DFT results

Nb2TeSe8 (I422) by r2SCAN+rVV10 → shear modulus 8.7 GPa, Young's modulus 23.7 GPa, Poisson ratio 0.36, density 5.43 g/cm³, hydrostatic bulk modulus 27.4 GPa, universal anisotropy index 31
LiCo(SO4)(OH) (P21/c) by r2SCAN+U shifted to the HSE06 gap → refractive index at long wavelengths 1.66, electronic permittivity 2.75, refractive index at 589 nm 1.67, birefringence at long wavelengths 0.012, birefringence at 589 nm 0.013, Abbe number 63